* Ga₄As₃P (P-43m): r²SCAN maximum longitudinal piezoelectric modulus e 0.25 C/m², highest longitudinal piezoelectric charge constant d 2.0 pC/N, largest shear component of the piezoelectric strain tensor 3.5 pC/N, magnitude of dh 0.0 pC/N, maximum g33 over all directions 17.4 mV m/N, highest electromechanical coupling constant K² (thickness mode) 0.3 %
* AgGaSnS₄ (I-4): r2SCAN+rVV10 and r2SCAN maximum longitudinal piezoelectric modulus e 0.30 C/m², highest longitudinal piezoelectric charge constant d 6.4 pC/N, largest shear component of the piezoelectric strain tensor 13.4 pC/N, magnitude of dh 0.0 pC/N, maximum g33 over all directions 76.9 mV m/N, highest electromechanical coupling constant K² (thickness mode) 1.6 %
* SrCaMgBi₂ (Cmc2₁): r2SCAN+rVV10 and r2SCAN maximum longitudinal piezoelectric modulus e 0.35 C/m², highest longitudinal piezoelectric charge constant d 9.3 pC/N, largest shear component of the piezoelectric strain tensor 18.0 pC/N, magnitude of dh 1.5 pC/N, maximum g33 over all directions 47.5 mV m/N, highest electromechanical coupling constant K² (thickness mode) 1.4 %
* MgCdZn2Te4 (I-42m): r2SCAN+rVV10 and r2SCAN maximum longitudinal piezoelectric modulus e 0.05 C/m², highest longitudinal piezoelectric charge constant d 1.0 pC/N, largest shear component of the piezoelectric strain tensor 2.3 pC/N, magnitude of dh 0.0 pC/N, maximum g33 over all directions 11.9 mV m/N, highest electromechanical coupling constant K² (thickness mode) 0.0 %